Computed values

Formula, Space group, Case, Method, Remark, Result
TiSiAs₂O, "Cm, No. 8", -, SevenNet-0 (machine-learned potential), doubtful: it relaxed to a cell whose proportions differ from the given one's by over 8%, volume per atom 18.0 Å^3/atom
LiAgS₂, "Pnnm, No. 58", -, GGA-PBEsol, -, formation enthalpy -0.43 eV per atom
MgCd2ZnO4, P3m1, -, GGA-PBE, -, effective mass of electrons 0.12 m_0
RuCo₆Ni, "Pm, No. 6", uniaxial strain ∥ [001]: -2.25%, MACE-MPA-0 (machine-learned potential), -, strain energy per atom 6.397 meV per atom; uniaxial normal stress (compression negative) -8.097 GPa